DFT results

1. C substituting for O, with H added, near the a-Al₂O₃/a-InGaZnO₄ interface, a-InGaZnO₄ side of interface 2, d = 3.5 Å: TASK (remark: one site in one model; a metastable level in HSE06; the glass itself may hold the carrier; includes a wider rearrangement of the stack; an unsure charge correction; the same calculation in HSE06 missed its lab check) ε(+4/+3) − E_VBM, a-InGaZnO₄ 0.53 eV, ε(+3/+2) − E_VBM, a-InGaZnO₄ 1.92 eV, ε(+2/+1) − E_VBM, a-InGaZnO₄ 1.60 eV
2. C on O's site near the interface of amorphous SiO₂ on amorphous InGaZnO₄ (model 2), a-InGaZnO₄ side of interface 2, d = 3.4 Å: r2SCAN (remark: one site in one model; one charge is only metastable; the glass itself may hold the carrier; includes a wider rearrangement of the stack; the same calculation in HSE06 missed its lab check) ε(+2/+1) − E_VBM, a-InGaZnO₄ 2.13 eV, ε(+1/0) − E_VBM, a-InGaZnO₄ 1.82 eV
3. V_Ga in the near-interface region of an amorphous HfO₂/amorphous InGaZnO₄ heterostructure, a-InGaZnO₄ side of interface 1, d = 1.0 Å: HSE06 (remark: one site in one model; one charge is only metastable; the glass itself may hold the carrier; the defect moves or rebonds away from this site; includes a wider rearrangement of the stack; this method missed its lab check) ε(-1/-2) − E_VBM, a-InGaZnO₄ 3.60 eV, ε(-1/-3) − E_VBM, a-InGaZnO₄ 2.74 eV